First-principles data

Ta(NH2)Cp(CO)2 adsorbed on N-terminated ε-TaN(10-11) was studied in rev-vdW-DF2, where its closest Ta(ads)–N(surf) contact equals 2.07 angstrom, its d_min(Ta_ads-Ta_surf) equals 3.04 angstrom, its closest C(ads)–Ta(surf) contact equals 2.08 angstrom, its closest O(ads)–Ta(surf) contact equals 2.14 angstrom, its closest N(ads)–Ta(surf) contact equals 2.29 angstrom and its longest tantalum-carbon bond length in the adsorbate equals 2.79 angstrom.